Calculated properties

| Compound | Space group | Case | Functional | Lowest optical phonon frequency at Γ (imaginary shown as negative) [cm-1] |
|---|---|---|---|---|
| Al3Ga3N5As | No. 156 | - | PET-MAD-S 1.6 (machine-learned potential) | 65.97 |
| Rh4SrP3 | No. 123 | - | PET-MAD-S 1.6 (machine-learned potential) | 70.14 |
| K2S2O5 | No. 11 | - | HSE06 | 44.56 |
| ordered Cd0.2Zn0.8Se0.2Te0.8 | No. 160 | biaxially strained by +2.4% in the (10-10) plane, cell otherwise fixed | PBEsol | 27.45 |
| PtFrF6 | No. 166 | biaxially strained by +2% in the (0001) plane, cell otherwise fixed | r²SCAN | 39.55 |
| Cu4BaAs2 | No. 65 | - | PBEsol | 33.07 |
| Sc2N | No. 186 | (11-20) plane strained biaxially by +3.6% | HSE06 | 51.35 |
| ordered Cd0.25Zn0.75Se0.5Te0.5 | No. 160 | - | PET-OMat-S (machine-learned potential) | 27.70 |
| Sn2Ge3S2Te3 | Cm | -0.5% uniaxial strain along [100] | PET-MAD-S 1.6 (machine-learned potential) | 37.83 |
| Pb2ZnSeS2 | C2/c | - | MACE-MPA-0 (machine-learned potential) | -124.5 |
| PdCuBa2Ge6 | No. 38 | - | r²SCAN | 78.25 |
| Sn2HfSSe5 | No. 156 | - | rVV10 | 17.94 |
| Hf2TaMo3 | P4mm | - | PET-OMat-S (machine-learned potential) | 51.01 |
| ZnVCaF6 | No. 149 | (0001) plane strained biaxially by +2.4% | r²SCAN | 109.7 |
| TlAl3P4 | P3m1 | - | GFN1-xTB (tight binding) | 41.30 |
| W2ZrS5Se | No. 8 | at 4.5 GPa | rVV10 | 46.77 |